| crystal | space group | system | method | remark | result |
|---|---|---|---|---|---|
| orthorhombic Th2SiGe | Pmc21, #26 | (010) facet, 11.7 Å thick | r2SCAN meta-GGA | - | mean distance to the nearest neighbour 2.870 Å; distance between the film's outermost nuclei 10.24 Å; shortest distance between two atoms 2.639 Å |
| YAlO3 | R32 | neutral Y-on-Al antisite, 40-atom cell, from the pure elements | SevenNet-0+D3(BJ) (machine-learned potential) | - | formation energy -1.48 eV |
| orthorhombic PdCu7 | Pmmm, #47 | - | DFT-LDA | - | density of states within about 0.4 eV of the Fermi level 0.297 states/eV per atom |
| triclinic Se8S | P1, #1 | - | DFT-LDA | doubtful: it includes the strain energy of another functional's geometry | formation energy 0.00 eV/atom |